Task: estimate the transition-state theory on r2SCAN+rVV10 result for the reaction [C6H5N]H* + Ta(NtBu)(NMe2)3 → [C6H5N]Ta(NtBu)(NMe2)2* + HNMe2 (Ta(NtBu)(NMe2)3 = (tert-butylimido)tris(dimethylamido)tantalum) at a full inhibitor layer of aniline (bound by aniline → C6H6N* + ½ H2; 1.9 per nm²) on Ru (0001), bare (lateral cell area 1.57 nm², under 10 Pa of gas) (remark: not checked against measurements; with estimated vibrations).
Answer: log10 of net reaction events per site per second at 150 °C, disregarding competing reactions -0.7, log10 of net reaction events per site per second at 250 °C, disregarding competing reactions -1.9 and log10 of net reaction events per site per second at 350 °C, disregarding competing reactions -2.7

Q: What does LAK on r2SCAN geometries give for an In atom (bonded to 5 O; 3.55 Å from the defect) at interstitial H (charge -1; as H on metal; nearest metals Zn at 1.7 Å, In at 1.9 Å, Zn at 2.6 Å, Zn at 3.4 Å and Ga at 3.4 Å) in amorphous InGaZnO4 (remark: such values missed their lab check, which had only other elements; a learned potential made the glass; usually not the lowest form at this charge)?
A: The nuclear quadrupole interaction constant C_Q(¹¹⁵In) is 122 MHz.

Q: What does PBEsol give for hexagonal wurtzite AlN containing scandium on 50% of cation sites, arranged as whole columns along [0001] (σ = 0, Al₂₄Sc₂₄N₄₈ supercell, monodomain) (remark: uncertain, as one strain is very soft; functionals disagree widely)?
A: The 33 component of the piezoelectric strain tensor d is 388.3 pm/V.

Task: estimate the r2SCAN ΔSCF on r2SCAN+rVV10 geometries result for a Cl atom (bonded to Mo, and to Ir of the surface; Cl-Mo 2.57 Å, Cl-surface Ir 2.38 Å; one of 2 alike) of intact adsorbed MoOCl4 on bare (111)-oriented iridium surface (at a coverage of 0.98/nm²) (remark: not checked against measurements; partly dissociated, with a bond stretched by over 18%; at best metastable, as a reacted form is lower).
Answer: Cl 2p3/2 BE shift (after adding the work function of the surface without adsorbates, reference: Cl attached to Mo in MoOCl₄ vapor) -2.22 eV, Cl 2p3/2 binding-energy shift excluding final-state relaxation, relative to Cl bound to Mo in gaseous MoOCl₄ and aligned to the vacuum level by adding the adsorbate-free work function 0.24 eV and final-state term of ΔBE(Cl 2p3/2) vs. Cl bonded to Mo in gas-phase MoOCl₄, after adding the work function Φ of the adsorbate-free surface -2.46 eV

Task: estimate the ωB97M-V/SMD//B3LYP-D4 result for the first intermediate on the Si–N cleavage pathway for OH⁻ attack on the SiN_x model cluster SiF₃-NH₂ in water (3 further explicit waters, etchant at 1 mol/L, associative path; at this point: adduct).
Answer: bond order (Wiberg) of the Si–N linkage to the departing fragment 0.85, q_IAO(central Si) 1.97 e, partial charge on the leaving nitrogen from intrinsic atomic orbital analysis -1.06 e and Wiberg bond order (WBO) of the new silicon–oxygen bond 0.43

Task: estimate the LAK on r2SCAN geometries result for an O atom (bonded to 3 In; 3.70 Å from the defect) at an O vacancy holding two H (charge +2; as one H on metal and a hydroxyl; the missing O was bonded to 2 In, 1 Ga and 1 Zn; nearest metals In at 2.1 Å, Zn at 2.2 Å, In at 2.2 Å, Ga at 2.4 Å and Ga at 3.7 Å) in amorphous In-Ga-Zn-O (In:Ga:Zn = 10:1:1) (remark: such values missed their lab check; a learned potential made the glass).
Answer: C_Q(¹⁷O) 5.48 MHz

Task: estimate the LDA result for rock-salt ZnO [Fm-3m] (remark: this method missed its lab check).
Answer: static ε_r (at 0 K) 24

Task: estimate the HSE06 result for Nb on Si's site in zinc-blende GeSi [F-43m] (ordered model, charge -1, 2 unpaired electrons) (remark: from a small supercell, whose images affect the defect strongly).
Answer: onsite force constant Φ_ii of the niobium atom along any direction 14.1 eV/Å²

Task: estimate the HSE06-D3(BJ)//r2SCAN+rVV10 result for the reaction Ru(dmpd)2 → Ru(dmpd)* + dmpd* (Ru(dmpd)2 = bis(2,4-dimethylpentadienyl)ruthenium) on amorphous HfO₂ with 6.7×10¹⁴ OH/cm² (surface cell area 1.19 nm²) (remark: not checked against measurements; one patch of a glass that a learned potential made; other bonds change too).
Answer: ΔE_rxn (separated reactants → adsorbed products) 0.80 eV

Task: estimate the RPBE on r2SCAN+rVV10 geometries result for an MFM capacitor at 0 V (ferroelectric: tetragonal P4mm PbTiO₃ (001), both electrodes: Pt (001)) (17 cation planes thick, ending in PbO, fcc Pt strained to fit the film, abrupt single-domain model, with Sr in place of all the outermost cations at its top interface, polarized toward the top interface) (remark: not checked against measurements; carriers spilled into the film in r2SCAN+rVV10, so barriers and fields reflect a pinned band edge, not the interface).
Answer: change in electron barrier height at the top interface relative to the stoichiometric interface -1.04 eV

Task: estimate the HSE06+rVV10 on r2SCAN+rVV10 geometries result for an isolated Ni adatom on free-standing graphene containing a Stone-Wales defect (remark: not checked against measurements).
Answer: through-plane migration barrier across the sheet from the landing site 3.54 eV

Task: estimate the PBEsol result for diffusion of the Sc self-interstitial along the coincidence interface of Al3Sc(111) with Ta-terminated WC-type TaN(0001) (coincidence-site match of 1:4 surface cells, θ = 0°, TaN strain -1.6%, -1.6%) (remark: the same calculation in r2SCAN missed its lab check; an idealized interface; the defect's lowest form includes an antisite, and might come apart).
Answer: segregation energy of the defect from the Al₃Sc lattice interior (negative = trapped at the boundary) -0.54 eV

Task: estimate the ωB97X-D3(BJ) result for the gas-phase ligand exchange Ti(CH3)2Cp2 + AlH3 → TiH(CH3)Cp2 + AlH2(CH3).
Answer: ΔS_rxn at 298 K and 1 bar 44.5 J/(mol K) and ΣZPE(products) − ΣZPE(reactants) -0.8 kJ mol⁻¹

Task: estimate the r2SCAN+rVV10 with HSE06 band edges result for S on Sb's site in zinc-blende GaSb [F-43m] (remark: a further charge may be stable; this method missed its lab check).
Answer: upper limit of the stable charge-state range 1 e and lowest stable charge state q 0.00 e

Task: estimate the ωB97X-D3(BJ) result for gaseous AlMe2(OMe) (name: methoxodimethylaluminium).
Answer: zero-point energy 3.092 eV

Task: estimate the r2SCAN result for an In atom (bonded to 5 O; to 6 O without the defect; 2.61 Å from the defect) at interstitial H (charge +1; as a hydroxyl; nearest metals Zn at 2.3 Å, In at 2.6 Å, Ga at 2.7 Å, In at 2.7 Å and In at 2.9 Å) in amorphous In-Ga-Zn-O (In:Ga:Zn = 4:1:1) (remark: such values missed their lab check, which had only other elements; a learned potential made the glass; includes a lasting rearrangement of the glass).
Answer: nuclear quadrupole interaction constant C_Q(¹¹⁵In) 201 MHz and η_Q 0.31